## Na₃BF₄I₂ (P-42₁m)
PBE results
E_f: -2.26 eV/atom

## RbPbO₄B (Pnma)
r2SCAN results
E_f: -1.80 eV/atom

## ZrSc₂Cl₄ (Cm)
r2SCAN results
E_f: -1.85 eV/atom

## Li2MgZnSb2 (P-4m2)
r2SCAN results
E_f: -0.56 eV/atom